| compound | space group | functional | remark | ΔH_f [eV/atom] |
|---|---|---|---|---|
| Sr₄Mg₄GaSiSn₂ | Pm | DFT-PBEsol | - | -0.49 |
| Co₃Ga₂Ge₂ | Immm | SevenNet-l3i5 (machine-learned potential) | - | -0.26 |
| AuAg3In | R3m | r2SCAN+SOC | doubtful: it includes the strain energy of another functional's geometry | 0.01 |
| LaRuGe | P4/nmm | DFT-r2SCAN | - | -0.75 |